First-principles data

r2SCAN predicts that an excess carbon atom in a-Ti₄₂C₁₇N₄₁ (in one cell, at the highest saddle of the easiest endless path, with nearby atoms C 1.36, Ti 2.00, Ti 2.01, Ti 2.22 Å away) (remark: a learned potential made the glass; no mode is imaginary here, as the unstable one also moves the host) has a vibration frequency of the softest of the three carbon modes in a static host of 131 cm^-1, a ν2 of C (fixed host, ν1 ≤ ν2 ≤ ν3) of 576 cm^-1 and a C vibrational frequency (frozen host, highest of three modes) of 1054 cm^-1.
r2SCAN gives an excess carbon atom in a-Ta₃₆Si₁₄N₅₀ (in one cell, at the most stable site, with nearby atoms Si 1.91, Ta 2.08, Ta 2.15, Ta 2.28 Å away) (remark: a most stable site has a host atom moved to another place, and a lower one may have been missed; a learned potential made the glass) a vibration frequency of the softest of the three carbon modes in a static host of 353 cm^-1, a ν2 of C (fixed host, ν1 ≤ ν2 ≤ ν3) of 632 cm^-1 and a C vibrational frequency (frozen host, highest of three modes) of 712 cm^-1.
r2SCAN gives an excess carbon atom in a-MoN (one supercell, lowest-energy site, neighbors Mo 2.07, Mo 2.10, Mo 2.13, Mo 2.17, Mo 2.22, Mo 2.29 Å) (remark: a learned potential made the glass) a vibration frequency of the softest of the three carbon modes in a static host of 529 cm^-1, a ν2 of C (fixed host, ν1 ≤ ν2 ≤ ν3) of 568 cm^-1 and a C vibrational frequency (frozen host, highest of three modes) of 721 cm^-1.
rev-vdW-DF2 predicts that the transition state for diffusion of C into the Al-terminated θ-CuAl2(001) surface (C coverage 1.4 atoms/nm², between the most stable subsurface sites at depths of up to 2.15 Å and 2.15–5 Å) has a lower transverse-mode frequency of carbon in the rigid-lattice approximation of 476 cm^-1 and a larger of the two carbon normal-mode frequencies transverse to the reaction path with the host immobilized of 579 cm^-1.